TaB₄ (space group #194) by DFT-LDA => density of states within about 0.2 eV of the Fermi level 0.261 states/eV per atom
ZrRu2Sn (space group Fm-3m), +1% biaxial strain in the (001) plane, other dimensions held by DFT-LDA => density of states within about 0.2 eV of the Fermi level 0.124 states/eV per atom
ScRu₂P₂ (space group #139) by r2SCAN-L => density of states within about 0.2 eV of the Fermi level 0.403 states/eV per atom
AlB2-type ZrB2 (space group P6/mmm) by HSE => density of states within about 0.2 eV of the Fermi level 0.081 states/eV per atom
La₂AgAuIn₂Ga₄ (space group #5), biaxial ε_∥ = -0.8%, (001) plane by HSEsol+SOC => density of states within about 0.2 eV of the Fermi level 0.250 states/eV per atom
Cu₃SbS₂Te₂ (space group #35), lattice fixed to that of Cu₃VS₂Te₂ by MS-PBEl => density of states within about 0.2 eV of the Fermi level 0.195 states/eV per atom
TaNbGe (space group Fmmm) by HSE => density of states within about 0.2 eV of the Fermi level 0.472 states/eV per atom
Mg₃Y₃PtSi₂ (space group #189) by optB88-vdW => density of states within about 0.2 eV of the Fermi level 0.411 states/eV per atom
3R-NbSe₂ by GFN1-xTB (tight binding) (remark: doubtful: it relaxed to a cell whose proportions differ from the given one's by over 8%) => density of states within about 0.2 eV of the Fermi level 1.500 states/eV per atom, mean Fermi velocity 1.226 10⁵ m/s
MnFeF₆ (space group #148) by BLYP (remark: not the ground state) => density of states within about 0.2 eV of the Fermi level 0.780 states/eV per atom, spin polarisation near the Fermi level -22.23 %, largest spin moment on one atom 3.863 μB
MgZr₃Au₂NiAl₂ (space group #38) by HSE => density of states within about 0.2 eV of the Fermi level 0.455 states/eV per atom
RuNiCuAl₂ (space group #107), uniaxial strain ∥ [110]: +2.4% by AM05 => density of states within about 0.2 eV of the Fermi level 0.455 states/eV per atom